Simulation summary

Compound & Space group & Method & Mean atomic volume [Å^3/atom] \\
\hline
ordered Zr0.25Ti0.75NiGe & #215 & LDA & 14.6 \\